First-principles data

According to HSE06, MgThS3 (space group #63) has a ΔEf of -1.96 eV per atom. According to r²SCAN, Tl2MoO4 (space group #70) has a ΔEf of -1.66 eV per atom. At the r2SCAN+rVV10 level, CaYPt2P2 (space group #187) shows a width of the hyperbolic energy window of 0.00 eV, a chroma √(a*² + b*²) of 10, a lightness L* of 74, a color coordinate a* of -1, a CIE b* of 10 and a lowest plasma energy Ep over electric-field directions of 2.13 eV. According to r²SCAN, MgPb2P2 (space group #166) has a volumetric mass density of 6.49 g/cm3, a formation energy with respect to competing phases of 59 meV per atom, a cohesive energy per atom of 3.09 eV per atom and an electronic DOS g(EF) of 0.15 per eV per atom. According to PBEsol, RhInSn (space group #216) has an electron-phonon-coupling-weighted log-average phonon energy of 10.7 meV, an intrinsic London penetration depth of 34 nm, a coherence length ξ of the defect-free superconductor of 798 nm, a relative spread of the superconducting gap Δk across the Fermi surface of 65 % and a λep⟨(ħω)²⟩ of 90 meV². According to anisotropic Eliashberg theory in PBEsol, MgRu2Si (space group #225) has a critical temperature within the anisotropic Migdal–Eliashberg formalism of 0.5 K. According to HSE06, CsSrAs (space group #129) has a calculated E_gap of 1.72 eV. At the a learned potential, Reuss's bound at 300 K, on a structure that the potential relaxed and DFT didn't level, LaY2Tc (space group #62) shows a bulk modulus in the Reuss approximation at room temperature computed with a machine-learned force field of 58 GPa. According to r2SCAN+D4, averaged at 300 K, ZnGa5Se6 (space group #164) has a mean hole effective mass mh* of 0.69 mₑ. According to AMSET in r2SCAN with spin-orbit coupling, half-Heusler ScRhTe (temperature: 300, carriers: electrons, doping: 19) has an n-type Seebeck coefficient S (10¹⁹ cm⁻³, 300 K, AMSET) of -414 μV K⁻¹. At the PBEsol level, SiP3 (space group #229) shows a volumetric mass density of 3.44 g/cm3 and an electronic DOS g(EF) of 0.23 per eV per atom. According to r²SCAN, NaPt2Al (space group #139) has a cell volume per atom of 14.9 Å3/atom. According to r2SCAN+rVV10, Li3BeTeCl3 (space group #160) has a net spin moment of 0.00 Bohr magnetons per atom. At the r2SCAN+rVV10 level, ZnThN2 (space group #166) shows a cell volume per atom of 18.1 Å3/atom. According to r²SCAN, Mg2In (space group #62) has a volumetric mass density of 4.02 g/cm3, a formation energy with respect to competing phases of 11 meV per atom, a cohesive energy per atom of 2.06 eV per atom and an electronic DOS g(EF) of 0.36 per eV per atom. At the r²SCAN level, MgBe2AlN3 (space group #186) shows a net spin moment of 0.00 Bohr magnetons per atom. According to r2SCAN+rVV10, KScO2 (space group #166) has a net spin moment of 0.00 Bohr magnetons per atom. At the r²SCAN level, BaPtIn2 (space group #63) shows a net spin moment of 0.00 Bohr magnetons per atom. At the PBEsol level, BaAuGe (space group #187) shows a 300 K nanowire resistivity for a square cross section 8 nm on a side of 70.4 micro-ohm cm. According to r2SCAN, for the best-conducting or the mean polarisation, Zr2CBr2 (space group #164) has an energy of the first plasmon for the polarisation of highest conductivity or averaged over polarisations of 2.07 eV. At the r2SCAN+rVV10 level, K2BaCl4 (space group #139) shows a cell volume per atom of 28.9 Å3/atom. According to r2SCAN+rVV10, Ba3H2S2Br4 (space group #160) has a net spin moment of 0.00 Bohr magnetons per atom. At the r2SCAN+rVV10 level, Pd2InSe3 (space group #164) shows a calculated E_gap of 0.00 eV. According to the Bethe-Salpeter equation (on r2SCAN's bands), K3VS4 (space group #217) has a BSE binding energy of the lowest singlet exciton of 1.067 eV, an energy of the first bright exciton relative to the lowest singlet exciton of 186 meV, an energy of the first non-dark singlet exciton relative to the lowest singlet of 186 meV, a first bright exciton's total oscillator strength of 0.88 per nm³, a f_osc (first bright exciton, optimal polarization) of 0.9 per nm³ and a ΔEST of 230.4 meV.